r²SCAN gives an interfacial O-vacancy–NH complex at the orthorhombic HfO2(100)/amorphous SiO2 interface (at a depth of 0.3 Å in orthorhombic HfO2, measured from interface 1) (remark: one site in one model; the passivant doesn't stay bonded at the defect; includes a wider rearrangement of the stack; its depth differs with its charge; the same calculation in HSE06 missed its lab check) a trap level Et(+4/+3) referenced to EV of orthorhombic HfO2 of 0.35 eV and a trap level Et(+3/0) referenced to EV of orthorhombic HfO2 of 0.93 eV.